First-principles data

| Compound | Space group | System | Method | Remark | Result |
|---|---|---|---|---|---|
| GaBa₂O₄ | No. 139 | - | r2SCAN meta-GGA | doubtful | phonon-limited in-plane resistivity ρ_ab at 300 K 89.26 μΩ cm; ρ_ph(300 K) along c 94.63 μΩ cm; electron-phonon coupling constant λ 0.343; electron MFP at 300 K 2.148 nm |
| BaYAgS3 | Cmcm | - | PET-OMAD-S (machine-learned potential) | - | bulk modulus B_0 55 GPa |
| B19 WIr | Pmma | +1.5% biaxial strain in the (100) plane, other dimensions held | PET-OMat-S (machine-learned potential) | without LO-TO splitting | maximum zone-center phonon frequency (no LO-TO splitting) 167 1/cm |
| YInN2 | I-42d | on the lattice of YGaN2 | HSE06 hybrid DFT | - | calculated bandgap energy 3.0 eV |
| InRb₂CsBr₃Cl | No. 6 | - | DFT (PBEsol) | - | highest Gamma-point phonon wavenumber of the calculated cell 134.4 1/cm; E_mix (ref. CsRb₂InBr₄ and CsRb₂InCl₄, both P2/m) 5.103 meV atom⁻¹ |
| TiWCrC3 | P3m1 | on the lattice of TiWTaC3 | SevenNet-l3i5 (machine-learned potential) | without LO-TO splitting | maximum zone-center phonon frequency (no LO-TO splitting) 637 1/cm |
| Sn2PtS4Se2 | P3m1 | - | MVS | - | calculated minimum direct energy gap 1.841 eV |
| CuAgSr₂Se₄ | No. 12 | - | MACE-MPA-0 (machine-learned potential) | - | G_H 10.41 GPa; Hill-averaged Young's modulus 28.50 GPa; isotropic Poisson ratio (VRH) 0.369; isotropic aggregate V_P 3.171 km/s; v_t (polycrystal) 1.444 km/s; elastic Debye temperature θ_D 160.4 K |